Calculations on ZrTiN2 in #187 (P-6m2 starting geometry) with DFT-PBEsol (remark: doubtful: it includes the strain energy of another functional's geometry) yield a formation energy per atom of -1.84 eV per atom.